First-principles data

[HSE06] F1 Lu1 O3 Se1 in P2₁/m, #11: calculated bandgap energy = 5.55 eV
[PBEsol+DMFT] Mo1 Si2 Zr1 in Pmm2, #25 (remark: doubtful: differences from other cells or methods may come from unequal k-meshes, smearings or other settings): QP mass enhancement = 1.064
[r2SCAN] Co1 Si6 Sr1 in P4/mmm, #123: basal-plane resistivity due to electron-phonon scattering at 300 K = 20.85 μΩ·cm, phonon resistivity ρph parallel to c at T = 300 K = 113.5 μΩ·cm, electron-phonon coupling strength λ = 0.579, electronic MFP λe (T = 300 K) = 7.797 nm
[r2SCAN] Pd5AuCu2 in I4/mmm (remark: doubtful): basal-plane resistivity due to electron-phonon scattering at 300 K = 7.113 μΩ·cm, electron-phonon coupling strength λ = 0.250, electronic MFP λe (T = 300 K) = 15.17 nm
[r2SCAN] Cs1 N4 Rb1 V2 in F4̄3m, #216: enthalpy of formation = -0.96 eV/atom
[r2SCAN] Ag1 K1 Mg1 Te2 in I4̄m2, #119: volume per atom = 31.1 Å3/atom
[HISS] TaZrCrMo3 in R3m, on the lattice of HfZrCrMo3: calculated bandgap energy = 0.00 eV
[PET-OMat-S (machine-learned potential)] Sn3Ge6Si in R3m: volume per atom = 27.2 Å3/atom
[LDA] S3 Sn1 Te1 Zr1 in P3m1, #156: electronic density of states near the Fermi level (within about 0.2 eV) = 0.167 states/eV per atom
[LDA] V6PdSb in Pm-3 (remark: doubtful: it includes the strain energy of another functional's geometry): enthalpy of formation = -0.12 eV/atom
[LDA] Ge1 V1 Zn1 in P4/nmm, #129: calculated bandgap energy = 0.00 eV
[r2SCAN+D3(BJ)] Pb1 S4 Sn1 in P3m1, #156, 2 + 2 superlattice: density = 5.307 g cm⁻³, mean distance to the closest neighbouring atom = 2.624 Å, cell length a = 3.731 Å, lattice parameter c = 23.57 Å, mean interatomic distance between tin and its 6 nearest neighbouring atoms = 2.589 Å, mean interatomic distance between lead and its 6 nearest neighbouring atoms = 2.659 Å
[PET-OMAD-S (machine-learned potential)] ordered GeTe₀.₇₅Se₀.₂₅ in R3m, #160: isotropic shear modulus μ (Hill approximation) = 24.81 GPa, E_Hill = 61.72 GPa, elastic stiffness c11 = 82.02 GPa, elastic stiffness c12 = 21.77 GPa, elastic stiffness c13 = 29.91 GPa, elastic stiffness c33 = 45.17 GPa
[HSE06] Al4 Ge3 P4 Si1 in Cm, #8: volume per atom = 21.2 Å3/atom
[SevenNet-l3i5 (machine-learned potential)] ordered Zr₀.₅Ti₀.₅Si in Pmc2₁, #26: Debye temperature derived from elastic moduli = 512.4 K
[r2SCAN+D3(BJ)] Ag1 Bi1 Se3 Sr1 in Cmcm, #63: enthalpy of formation = -0.99 eV/atom